First-principles data

When IrCoTi<sub>2</sub>La (space group Cmcm) is calculated with optPBE-vdW, the formation energy is -0.58 eV per atom.
When Co<sub>10</sub>SiGe (space group C2/m) is calculated with HSE06, the formation energy is -0.25 eV per atom.